DFT results

C4H4N4O8 in P-1
functional: r2SCAN+rVV10
m*<sub>DOS</sub> (electrons): 13 m₀
effective conduction band density of states (300 K): 1.2e+21 per cm³
energy difference between the first and second conduction bands: 0.00 eV
hole mass: 14 m₀
density of states effective mass of holes: 14 m₀
effective density of states in the valence band at room temperature: 1.3e+21 per cm³

C30H48O2 in P-1
functional: r2SCAN+rVV10
m*<sub>DOS</sub> (electrons): 7.0 m₀
effective conduction band density of states (300 K): 4.7e+20 per cm³
energy difference between the first and second conduction bands: 0.33 eV
hole mass: 6.4 m₀
density of states effective mass of holes: 6.8 m₀
effective density of states in the valence band at room temperature: 4.4e+20 per cm³

Rb<sub>5</sub>AuBr<sub>4</sub> in I4/mmm
functional: r2SCAN+rVV10
m*<sub>DOS</sub> (electrons): 1.6 m₀
effective conduction band density of states (300 K): 4.9e+19 per cm³
energy difference between the first and second conduction bands: 1.04 eV
hole mass: 1.5 m₀
density of states effective mass of holes: 3.7 m₀
effective density of states in the valence band at room temperature: 1.8e+20 per cm³

CaLuGaO<sub>4</sub> in Pnma
functional: r²SCAN
m*<sub>DOS</sub> (electrons): 0.42 m₀
effective conduction band density of states (300 K): 6.8e+18 per cm³
energy difference between the first and second conduction bands: 1.15 eV
hole mass: 2.3 m₀
density of states effective mass of holes: 2.4 m₀
effective density of states in the valence band at room temperature: 9.3e+19 per cm³

V<sub>4</sub>O<sub>5</sub>F<sub>7</sub> in P1
functional: r2SCAN+U
m*<sub>DOS</sub> (electrons): 4.0 m₀
effective conduction band density of states (300 K): 2e+20 per cm³
ΔE to next CB (same spin): 0.36 eV
hole mass: 22 m₀
density of states effective mass of holes: 18 m₀
effective density of states in the valence band at room temperature: 1.9e+21 per cm³

K<sub>4</sub>TlCl<sub>5</sub> in I4/m
functional: r2SCAN+rVV10
m*<sub>DOS</sub> (electrons): 5.2 m₀
effective conduction band density of states (300 K): 3e+20 per cm³
energy difference between the first and second conduction bands: 0.29 eV
hole mass: 1.0 m₀
density of states effective mass of holes: 5.1 m₀
effective density of states in the valence band at room temperature: 2.9e+20 per cm³

Ca<sub>4</sub>AsI<sub>5</sub> in C2/m
functional: r2SCAN+rVV10
m*<sub>DOS</sub> (electrons): 1.4 m₀
effective conduction band density of states (300 K): 4e+19 per cm³
energy difference between the first and second conduction bands: 0.35 eV
hole mass: 1.1 m₀
density of states effective mass of holes: 2.0 m₀
effective density of states in the valence band at room temperature: 7.3e+19 per cm³

K3IBr2 in P-3m1
functional: r2SCAN+rVV10
m*<sub>DOS</sub> (electrons): 0.38 m₀
effective conduction band density of states (300 K): 5.8e+18 per cm³
energy difference between the first and second conduction bands: 1.30 eV
hole mass: 2.8 m₀
density of states effective mass of holes: 5.4 m₀
effective density of states in the valence band at room temperature: 3.1e+20 per cm³

CuMgSi<sub>2</sub>O<sub>6</sub> in C2/c
functional: r²SCAN
m*<sub>DOS</sub> (electrons): 17 m₀
effective conduction band density of states (300 K): 1.8e+21 per cm³
ΔE to next CB (same spin): 0.00 eV
hole mass: 17 m₀
density of states effective mass of holes: 12 m₀
effective density of states in the valence band at room temperature: 1e+21 per cm³

Ca<sub>2</sub>ScOsO<sub>6</sub> in P2<sub>1</sub>/c
functional: r²SCAN
m*<sub>DOS</sub> (electrons): 2.2 m₀
effective conduction band density of states (300 K): 8e+19 per cm³
ΔE to next CB (same spin): 0.36 eV
hole mass: 3.1 m₀
density of states effective mass of holes: 3.4 m₀
effective density of states in the valence band at room temperature: 1.6e+20 per cm³

Rb<sub>2</sub>ZnSnCl<sub>6</sub> in P1
functional: r2SCAN+rVV10
m*<sub>DOS</sub> (electrons): 1.4 m₀
effective conduction band density of states (300 K): 4e+19 per cm³
energy difference between the first and second conduction bands: 0.82 eV
hole mass: 1.6 m₀
density of states effective mass of holes: 2.6 m₀
effective density of states in the valence band at room temperature: 1e+20 per cm³

Ca7CoN6 in Pbcn
functional: r²SCAN
m*<sub>DOS</sub> (electrons): 4.9 m₀
effective conduction band density of states (300 K): 2.7e+20 per cm³
ΔE to next CB (same spin): 0.00 eV
hole mass: 8.9 m₀
density of states effective mass of holes: 11 m₀
effective density of states in the valence band at room temperature: 9.3e+20 per cm³

K<sub>2</sub>PaCl<sub>4</sub>F<sub>2</sub> in C2/m
functional: r2SCAN+rVV10
m*<sub>DOS</sub> (electrons): 11 m₀
effective conduction band density of states (300 K): 8.8e+20 per cm³
ΔE to next CB (same spin): 0.01 eV
opposite-spin CB edge relative to the overall CB minimum: 0.40 eV
density of states effective mass of holes: 22 m₀
effective density of states in the valence band at room temperature: 2.6e+21 per cm³

Ba<sub>3</sub>Ti<sub>3</sub>O<sub>6</sub>(BO<sub>3</sub>)<sub>2</sub> in P-62m
functional: r²SCAN
m*<sub>DOS</sub> (electrons): 1.5 m₀
effective conduction band density of states (300 K): 4.4e+19 per cm³
energy difference between the first and second conduction bands: 0.40 eV
hole mass: 5.4 m₀
density of states effective mass of holes: 9.4 m₀
effective density of states in the valence band at room temperature: 7.2e+20 per cm³

Cu6As4S9 in P1
functional: r²SCAN
m*<sub>DOS</sub> (electrons): 2.0 m₀
effective conduction band density of states (300 K): 6.9e+19 per cm³
energy difference between the first and second conduction bands: 0.04 eV
hole mass: 0.74 m₀
density of states effective mass of holes: 1.3 m₀
effective density of states in the valence band at room temperature: 3.5e+19 per cm³

Cs<sub>3</sub>La(AsO<sub>4</sub>)<sub>2</sub> in P-3m1
functional: r²SCAN
m*<sub>DOS</sub> (electrons): 0.48 m₀
effective conduction band density of states (300 K): 8.4e+18 per cm³
energy difference between the first and second conduction bands: 0.66 eV
hole mass: 15 m₀
density of states effective mass of holes: 22 m₀
effective density of states in the valence band at room temperature: 2.6e+21 per cm³

C<sub>12</sub>H<sub>10</sub>Br<sub>2</sub>O<sub>3</sub> in P-1
functional: r2SCAN+rVV10
m*<sub>DOS</sub> (electrons): 8.7 m₀
effective conduction band density of states (300 K): 6.4e+20 per cm³
energy difference between the first and second conduction bands: 0.00 eV
hole mass: 6.1 m₀
density of states effective mass of holes: 7.8 m₀
effective density of states in the valence band at room temperature: 5.5e+20 per cm³

C24H24O18Yb2 in P-1
functional: r2SCAN+rVV10
m*<sub>DOS</sub> (electrons): 21 m₀
effective conduction band density of states (300 K): 2.4e+21 per cm³
ΔE to next CB (same spin): 0.00 eV
opposite-spin CB edge relative to the overall CB minimum: 2.54 eV
hole mass: 3.5 m₀
effective mass of holes within the layers: 4.1 m₀

CuPdP2O7 in C2/c
functional: r²SCAN
m*<sub>DOS</sub> (electrons): 1.9 m₀
effective conduction band density of states (300 K): 6.8e+19 per cm³
ΔE to next CB (same spin): 0.00 eV
opposite-spin CB edge relative to the overall CB minimum: 0.80 eV
hole mass: 5.1 m₀
density of states effective mass of holes: 4.0 m₀

CsAgCu<sub>2</sub>Se<sub>2</sub> in C2/m
functional: r2SCAN+rVV10
m*<sub>DOS</sub> (electrons): 1.1 m₀
effective conduction band density of states (300 K): 3e+19 per cm³
energy difference between the first and second conduction bands: 0.31 eV
hole mass: 0.69 m₀
density of states effective mass of holes: 0.85 m₀
effective density of states in the valence band at room temperature: 2e+19 per cm³

Cd<sub>2</sub>PtPuO<sub>6</sub> in C2/m
functional: r²SCAN
m*<sub>DOS</sub> (electrons): 21 m₀
effective conduction band density of states (300 K): 2.4e+21 per cm³
ΔE to next CB (same spin): 0.11 eV
hole mass: 2.6 m₀
density of states effective mass of holes: 6.4 m₀
effective density of states in the valence band at room temperature: 4e+20 per cm³

lanthanum nitride in Pmmn
functional: r²SCAN
m*<sub>DOS</sub> (electrons): 0.67 m₀
effective conduction band density of states (300 K): 1.4e+19 per cm³
energy difference between the first and second conduction bands: 0.09 eV
hole mass: 0.74 m₀
density of states effective mass of holes: 2.0 m₀
effective density of states in the valence band at room temperature: 6.9e+19 per cm³

Tb<sub>3</sub>AcS<sub>6</sub> in P2<sub>1</sub>/m
functional: r2SCAN+rVV10
m*<sub>DOS</sub> (electrons): 0.70 m₀
effective conduction band density of states (300 K): 1.5e+19 per cm³
energy difference between the first and second conduction bands: 0.73 eV
hole mass: 0.69 m₀
density of states effective mass of holes: 0.83 m₀
effective density of states in the valence band at room temperature: 1.9e+19 per cm³

Cu<sub>4</sub>TiTe<sub>4</sub> in I-42m
functional: r²SCAN
m*<sub>DOS</sub> (electrons): 2.3 m₀
effective conduction band density of states (300 K): 8.6e+19 per cm³
energy difference between the first and second conduction bands: 0.06 eV
hole mass: 1.2 m₀
density of states effective mass of holes: 3.7 m₀
effective density of states in the valence band at room temperature: 1.8e+20 per cm³

C<sub>14</sub>H<sub>20</sub>N<sub>2</sub>O<sub>3</sub> in C2
functional: r2SCAN+rVV10
m*<sub>DOS</sub> (electrons): 9.0 m₀
effective conduction band density of states (300 K): 6.8e+20 per cm³
energy difference between the first and second conduction bands: 0.02 eV
hole mass: 7.3 m₀
density of states effective mass of holes: 6.2 m₀
effective density of states in the valence band at room temperature: 3.8e+20 per cm³

CuGaI<sub>2</sub>Br<sub>2</sub> in P1
functional: r2SCAN+rVV10
m*<sub>DOS</sub> (electrons): 0.53 m₀
effective conduction band density of states (300 K): 9.7e+18 per cm³
energy difference between the first and second conduction bands: 1.66 eV
hole mass: 2.9 m₀
density of states effective mass of holes: 4.1 m₀
effective density of states in the valence band at room temperature: 2.1e+20 per cm³

CeNF in R-3m
functional: r²SCAN
m*<sub>DOS</sub> (electrons): 33 m₀
effective conduction band density of states (300 K): 4.8e+21 per cm³
energy difference between the first and second conduction bands: 0.03 eV
hole mass: 1.5 m₀
density of states effective mass of holes: 5.5 m₀
effective density of states in the valence band at room temperature: 3.2e+20 per cm³

C<sub>13</sub>H<sub>22</sub>O<sub>2</sub> in P2<sub>1</sub>
functional: r2SCAN+rVV10
m*<sub>DOS</sub> (electrons): 3.8 m₀
effective conduction band density of states (300 K): 1.9e+20 per cm³
energy difference between the first and second conduction bands: 0.21 eV
hole mass: 4.2 m₀
density of states effective mass of holes: 5.1 m₀
effective density of states in the valence band at room temperature: 2.9e+20 per cm³

soddyite (U<sub>2</sub>SiO<sub>8</sub>·2H<sub>2</sub>O)
functional: r²SCAN
m*<sub>DOS</sub> (electrons): 14 m₀
effective conduction band density of states (300 K): 1.3e+21 per cm³
energy difference between the first and second conduction bands: 0.00 eV
hole mass: 2.5 m₀
density of states effective mass of holes: 2.2 m₀
effective density of states in the valence band at room temperature: 8.1e+19 per cm³

iron(III) hydrogen pyrophosphate in P2<sub>1</sub>/c
functional: r2SCAN+U
m*<sub>DOS</sub> (electrons): 20 m₀
effective conduction band density of states (300 K): 2.3e+21 per cm³
ΔE to next CB (same spin): 0.00 eV
hole mass: 5.5 m₀
density of states effective mass of holes: 4.5 m₀
effective density of states in the valence band at room temperature: 2.4e+20 per cm³

TcBr3Cl in Cc
functional: r2SCAN+rVV10
m*<sub>DOS</sub> (electrons): 9.6 m₀
effective conduction band density of states (300 K): 7.4e+20 per cm³
ΔE to next CB (same spin): 0.01 eV
hole mass: 6.2 m₀
density of states effective mass of holes: 7.2 m₀
effective density of states in the valence band at room temperature: 4.8e+20 per cm³

Rb2KTlBr4 in P2/m
functional: r2SCAN+rVV10
m*<sub>DOS</sub> (electrons): 0.70 m₀
effective conduction band density of states (300 K): 1.5e+19 per cm³
energy difference between the first and second conduction bands: 0.76 eV
hole mass: 3.7 m₀
density of states effective mass of holes: 6.8 m₀
effective density of states in the valence band at room temperature: 4.5e+20 per cm³